HSE06 gives FeRu2O6 in P4_2/mnm, No. 136 a calculated least direct gap of 0.42 eV. r2SCAN+rVV10 predicts that Rb3Tl2PaS6 in C2/m, No. 12 has a volume of 28.4 Å³/atom. r2SCAN+U+rVV10 gives MnNpI6 in P-31m an electrons per atom (filled shells, Mn 3d) of 5.3, a band centre from the valence band top (filled shells, Mn 3d) of -3.90 eV, an electrons per atom (filled shells, Np 6d) of 2.4, an electrons per atom (filled shells, Np 5f) of 4.0, a band centre from the valence band top (filled shells, Np 5f) of -0.92 eV and an electrons per atom (filled shells, I 5p) of 5.2. r2SCAN gives LaZn3Si2 in C2/m, No. 12 a plasma frequency of 3.45 eV, a rms Fermi velocity of 5.07 ×10⁵ m/s, a resistivity times mean free path of 23.6 ×10⁻¹⁶ Ω m², a lowest plasma frequency of 3.12 eV, a highest plasma frequency of 3.70 eV and a resistivity times mean free path along best axis of 20.9 ×10⁻¹⁶ Ω m². r2SCAN gives NiPtCuAl in F-43m a wavelength (dip in reflectance) of 600 nm and a reflectance (dip in reflectance) of 52 %. r2SCAN+rVV10 gives C14H12N2O2 in Pc a calculated least direct gap slope with log volume of -0.61 eV and a hydrostatic bulk modulus of 10.9 GPa. r2SCAN gives YNi2Cu10 in Fmmm, No. 69 a nearest neighbours (Cu–Cu) of 2.38 Å, a nearest neighbours (Ni–Ni) of 2.38 Å, a nearest neighbours (Ni–Cu) of 2.40 Å and a nearest neighbours (Y–Cu) of 2.94 Å. r2SCAN+rVV10 predicts that Ba2PdCuBi2 in P-6m2, No. 187 has a states at Fermi level with spin-orbit coupling of 0.33 per eV per atom. r2SCAN predicts that FeCoPt in I4mm, No. 107 has a nearest neighbours (Fe–Co) of 2.41 Å and a nearest neighbours (Fe–Pt) of 2.63 Å. r2SCAN+rVV10 gives ZrCl2 in P-1, No. 2 an electrons per atom (filled shells, Zr 4d) of 2.8, a band centre from the valence band top (filled shells, Zr 4d) of -2.29 eV, an electrons per atom (filled shells, Cl 3p) of 5.4 and a band centre from the valence band top (filled shells, Cl 3p) of -4.87 eV. r2SCAN predicts that Sr2Pd5Ag5 in Pmmm, No. 47 has a volume of 19.9 Å³/atom. When RbHSO4 (P21/c) is measured, the formation enthalpy is -1159 kJ/mol, or -1.716 eV/atom (single crystal, 298 K). r2SCAN predicts that RbHSO4 in Pc has a formation energy of -1.67 eV/atom. r2SCAN predicts that Ag2Au4Zn5 in C2/m has a mean Bader basin volume (Ag) of 17.6 Å³, a mean Bader basin volume (Au) of 21.3 Å³ and a mean Bader basin volume (Zn) of 12.6 Å³. r2SCAN+rVV10 predicts that C11H6O4 in P-1, No. 2 has a calculated band gap of 3.14 eV. r2SCAN+rVV10 gives La10Ga5Br4 in I4/mcm, No. 140 (remark: metallic, and in good metals electrons carry most of the heat) a bulk over shear modulus of 2.26, a longitudinal sound speed of 3.46 km/s, a transverse sound speed of 1.82 km/s, a mean sound speed of 2.04 km/s, a Debye temperature of 198 K and a minimum lattice thermal conductivity of 0.42 W/(m K). r2SCAN predicts that Ba3Sr2Ca7 in P2/m, No. 10 has a mean Bader basin volume (Ba) of 47.6 Å³, a mean Bader basin volume (Sr) of 51.1 Å³ and a mean Bader basin volume (Ca) of 51.2 Å³. r2SCAN gives the 189Os Mössbauer spectrum of Ta2Mn3Os in R-3m an isomer shift against a source of ¹⁸⁹Ir (Os) of -1.89 mm/s. r2SCAN predicts that Mg3Ni2In7 in Cmmm has a density of 6.44 g/cm³. r2SCAN+U predicts that LaMnAl11O19 in P6_3mc, No. 186 has a mean Bader basin volume (La) of 17.6 Å³, a mean Bader basin volume (Mn) of 10.6 Å³, a mean Bader basin volume (Al) of 3.2 Å³ and a mean Bader basin volume (O) of 12.5 Å³. r2SCAN gives Ca3SnSi2O9 in P21/c a mean Bader charge (Ca) of 1.63 e, a mean Bader charge (Sn) of 2.58 e, a mean Bader charge (Si) of 3.31 e and a mean Bader charge (O) of -1.57 e. r2SCAN + SOC predicts that InCrF3 in P-1 has a magnetic anisotropy constant of 0.45 MJ/m³ and a magnetic anisotropy energy of 0.22 meV per magnetic atom. r2SCAN+rVV10 predicts that RbHg2RuBr8 in P-1, No. 2 has a sizes of spin moments (with spin-orbit coupling, Ru) of 0.74 μB and a net spin moment (with spin-orbit coupling) of 0.99 μB per formula unit. r2SCAN predicts that Y3MgIr2 in P4/mmm has a states at the Fermi level per eV per atom of its element (Y 4d) of 0.38 and a states at the Fermi level per eV per atom of its element (Ir 5d) of 0.55. r2SCAN+rVV10 gives ordered W0.5Mo0.5Se1.5S0.5 in P3m1, No. 156 a bulk modulus of 53 GPa.